Calculated properties

compound, case, theory, length of the new H-Si bond in the product [Å]
otherwise H-covered 3C-SiC(001)-2×1, "reaction CH3* → CH2* + H* (decomposition of an adsorbed fragment; the group's H moves to a surface Si atom that is bonded to its site) at the two atoms of one dimer (Si-CH3 and bare Si), 1.52 nm² cell", r2SCAN+rVV10, 1.49